LAK on r²SCAN geometries run on a-InGaZnO4 obtained at a quenching rate of 3 K ps⁻¹, O atom (bonded to 2 Ga and 2 Zn at 1.91 to 2.14 Å), defect-free, quenched sample 7 (remark: such values missed their lab check; a learned potential made the glass) finished: nuclear quadrupole coupling constant C_Q of ¹⁷O = 3.13 MHz